Computed values

When the reaction tmm* → CH2C(CH)CH2* + H* on Ru(0001) (tmm: trimethylenemethane) is calculated with harmonic transition-state theory on RPBE//rev-vdW-DF2, the log10(kf/s⁻¹) at 200 °C is 5.2, the log10(kf/s⁻¹) at 300 °C is 6.6, the log10(kf/s⁻¹) at 400 °C is 7.6 and the log10 kb (s⁻¹ per site, unit coverages) at 300 °C is 8.0.